* Ba₂BiO₆Sb (R-3): r²SCAN elongation of the equilibrium crystal shape 1, flatness of the minimum-surface-energy crystal shape 1.001, area fraction of the dominant facet family in the Wulff shape 45 %, average surface energy γ_avg of the Wulff particle 0.71 J/m2, energy of formation of a 5 nm nanocrystal -2.145 eV per atom, sphericity of the Wulff shape 0.92